Calculated properties

[r2SCAN] ZrTi2Pt4Si4 (#44): avg. distance from Ti to its 6 NNs = 2.827 Å
[r2SCAN] Ta2TiO6 (#8): avg. distance from Ti to its 6 NNs = 2.067 Å
[r2SCAN] HfTi3P5 (#8): avg. distance from Ti to its 6 NNs = 2.503 Å, avg. distance from Hf to its 6 NNs = 2.554 Å
[r2SCAN] Zr2TiNi4Ge4 (#71): avg. distance from Ti to its 6 NNs = 2.692 Å
[r²SCAN+D3(BJ)] Ti2NbTe6 (#12): avg. distance from Ti to its 6 NNs = 2.762 Å
[HSE06] Zn2ZrTi2SnO10 (#8): avg. distance from Ti to its 6 NNs = 1.987 Å, avg. distance from Sn to its 6 NNs = 2.052 Å
[HSE06+D3] ordered Ti0.5Zr0.5S2 (#15): avg. distance from Ti to its 6 NNs = 2.428 Å
[r2SCAN] ordered Cd2Zr0.25Ti0.75O4 (#3): avg. distance from Ti to its 6 NNs = 1.988 Å, avg. distance from Zr to its 6 NNs = 2.104 Å
[r2SCAN] ordered Hf2.5Ti0.5MoN4 (#10): avg. distance from Ti to its 6 NNs = 2.243 Å, avg. distance from Hf to its 6 NNs = 2.214 Å
[r2SCAN] TiAlO3 (Pnma): avg. distance from Ti to its 6 NNs = 2.134 Å
[r2SCAN] TiRuIr2O8 (#44): avg. distance from Ti to its 6 NNs = 1.964 Å
[r²SCAN+D3(BJ)] HfTi2S6 (C2/m): avg. distance from Ti to its 6 NNs = 2.431 Å
[r²SCAN+D3(BJ)] TiMoS2SeTe (#6): avg. distance from Ti to its 6 NNs = 2.520 Å